Calculated properties

a (100)-oriented orthorhombic MgSiN<sub>2</sub> surface (Pna2<sub>1</sub>, No. 33) (film thickness 5.3 Å) was studied in AM05 (remark: doubtful: it includes the strain energy of another functional's geometry), where its surface formation energy equals 1.9 J m-2. a (010)-oriented ordered Ga<sub>0.5</sub>Al<sub>0.5</sub>Sb surface (Cm, No. 8) (film thickness 11.2 Å) was studied in PW91 (remark: doubtful: it includes the strain energy of another functional's geometry), where its surface formation energy equals 0.3 J m-2. Within GGA-PBE, a (100)-oriented ordered Ge<sub>0.5</sub>Si<sub>0.5</sub>O<sub>2</sub> surface (Pmn2<sub>1</sub>, No. 31) (film thickness 5.6 Å) (remark: doubtful: it includes the strain energy of another functional's geometry) is found to have a surface formation energy of 0.7 J m-2. a (11-20)-oriented VTiCN surface (R3m, No. 160) (film thickness 7.3 Å) was studied in DFT-LDA, where its surface formation energy equals 3.4 J m-2.